First-principles data

formula	space group	case	functional	remark	on-site IFC of H (softest axis) [eV/Å²]	intermediate principal on-site spring constant k_mid of hydrogen [eV/Å²]	on-site spring constant k_max of hydrogen in the direction of greatest stiffness [eV/Å²]
zinc-blende AlP	F-43m	interstitial H, charge -1	DFT-PBEsol	rough, as an atom is too loosely held to be harmonic	2.1	2.5	2.8